Computed values

formula	symmetry	method	mean distance from Ga to its 12 nearest neighbours [Å]	mean distance from In to its 12 nearest neighbours [Å]
In-Ga-Al compound In3GaAl4	Pm	GGA-PBEsol	3.065	3.117